Compound  Space group  Case  Theory  Remark  Result
In₆Sn  R3̄  (112̄0)-oriented surface, 14.0 Å film  PBEsol  doubtful  density of states within about 0.2 eV of the Fermi energy 0.391 states/eV per atom
PdSn  -  slab cut parallel to the (110) plane, about 10 Å thick  HISS  doubtful  density of states within about 0.2 eV of the Fermi energy 0.252 states/eV per atom
ZrIr₂Zn  Fm3̄m  (110)-oriented surface, 8.9 Å film  rev-vdW-DF2  -  density of states within about 0.2 eV of the Fermi energy 0.453 states/eV per atom
HfPtCuIn  F4̄3m  (110)-oriented surface, 9.1 Å film  r2SCAN+SOC  doubtful  density of states within about 0.2 eV of the Fermi energy 0.486 states/eV per atom
Rh₂Pt  I4/mmm  (100)-oriented surface, 9.5 Å film  r2SCAN+SOC  doubtful  density of states within about 0.2 eV of the Fermi energy 1.636 states/eV per atom
Zr₃VIn₂C₂  P3m1  (112̄0)-oriented surface, 4.9 Å film  r2SCAN+D3(BJ)-ATM  -  density of states within about 0.2 eV of the Fermi energy 0.690 states/eV per atom
Nb2Pd  Fmmm  -  r²SCAN  -  density of states within about 0.2 eV of the Fermi energy 0.686 states/eV per atom; mean Fermi speed 5.263 10⁵ m/s
MgYAl₄  Immm  (100)-oriented surface, 6.7 Å film  LDA  doubtful  density of states within about 0.2 eV of the Fermi energy 0.492 states/eV per atom